Computed values

Compound; Space group; Case; Functional; Remark; Wavenumber of the lowest-lying optical phonon at the Brillouin zone centre (negative if imaginary) [cm^-1]
Cd2HgO3; Imm2; -; MACE-MPA-0 (machine-learned potential); -; 33.85
Ca4Ir2Co2AlGa; C2; -; MACE-MPA-0 (machine-learned potential); -; 61.38
Y2InGaAl3Sb7; Cm; -; PET-OMat-S+D3(BJ) (machine-learned potential); -; 24.99
YRu; P63/mmc; -; PET-OMAD-S (machine-learned potential); -; 86.21
Ga7P2As3Sb2; Cm; -; PET-MAD-S 1.6+D3(BJ) (machine-learned potential); -; 48.08
BaAgAlH6; F-43m; -; PET-MAD-S 1.6 (machine-learned potential); -; 82.78
C7H10O5; P1; at 4 GPa; MACE-MPA-0+D3(BJ) (machine-learned potential); doubtful: it relaxed to a cell whose proportions differ from the given one's by over 8%; 88.13
Ag4IrPtNi2Al8; Fmm2; -; MACE-MPA-0 (machine-learned potential); -; 22.25
GeSi5; P-3m1; +2% uniaxial strain along [0001], other dimensions held; GFN1-xTB (tight binding); -; 49.52
Ti2InTe4; P2/m; -; MACE-MPA-0 (machine-learned potential); -; 22.41
RbAlS2; C2/c; -; PET-OMat-S+D3(BJ) (machine-learned potential); -; 33.66
AgSnSb; F-43m; -; DFT (PBEsol); -; 77.53
Nb3Mo5; Imm2; -; DFT (PBEsol); -; 106.6
Ni3Cu3Ga2; Pmmm; -; HSE06 hybrid DFT; -; 129.9
Ir8AgAu; P2/m; -; HSE06 hybrid DFT; -; 61.11
LaNiO6I; P312; -; HISS; -; 127.5